First-principles data

mBEEF predicts that a neutral oxygen vacancy (site 2 of 3) in monoclinic Ag₂P₂O₇ (space group C2/m, No. 12) (supercell of 33 atoms) has an average DOS within approximately ±0.4 eV of the Fermi level of 0.291 states/eV per atom.